DFT results

The reaction H2 → H* + H* (dissociative adsorption) on clean buckled-dimer Ge(100)-p(2×2) (A = 1.28 nm² per surface cell) was studied in HSE06-D3(BJ)//r²SCAN+rVV10 (remark: not checked against measurements), where its adsorption energy before reaction (negative if bound) equals -0.10 eV, its E_rxn (product vs. separated reactants) equals -0.97 eV and its reaction energy for the lowest-energy site found, from separated reactants to product equals -1.21 eV.
Within ωB97M-V//r²SCAN+rVV10, the ligand transfer F* + HCOOH → HCOO* + HF, which hands HCOO to a top Si atom (originally bonded to 3 O and 1 F) on α-cristobalite SiO2(101) with 4.9 F per nm² (1.63 nm² cell) (remark: not checked against measurements) is found to have an adsorption energy before reaction (negative if bound) of -0.44 eV, a reaction energy from the separated reactants to the separated products of 0.51 eV, a reaction energy from the separated reactants to the adsorbed products, before desorption of 0.07 eV and a product desorption energy of 0.44 eV.